crystal  system  method  remark  quadrupole coupling eQVzz/h of ⁶³Cu [MHz]  field-gradient asymmetry η
hexagonal lanthanum oxide  Cu dopant on a La site, charge -1, spin 1/2, about Cs symmetry, nucleus: Cu with 4 O at 1.93 to 2.12 Å and 2 La at 3.20 Å, part of the defect and with the most spin  HSE06  not checked against measurements  42.6  0.54